First-principles data

Task: estimate the HSE06 (partly with r²SCAN force constants) + T-matrix and Boltzmann transport result for the Y(In) defect in ZnInGaO₄ (space group R3m, #160) (direction-averaged, ordered cell, neutral charge state) (remark: the same calculation in r2SCAN missed its lab check; the real, disordered material conducts heat much less well).
Answer: defect concentration for a 10% reduction in lattice thermal conductivity at 300 K 5e+20 per cm³

Q: What does r²SCAN+rVV10 give for the band of the bend of OH bonded to Si (mixed with the Si-O stretch of OH bonded to Si; one mode per cell) at the reacting site after the step O-H* + SiHCl3 → O-SiHCl2* + HCl on amorphous SiO₂ with a surface OH density of 4.1 nm⁻² (1.5 nm² surface cell) (remark: one small patch, and a learned potential made the glass; the product may have lower forms)?
A: The participation of the named motion in the band is 45 %.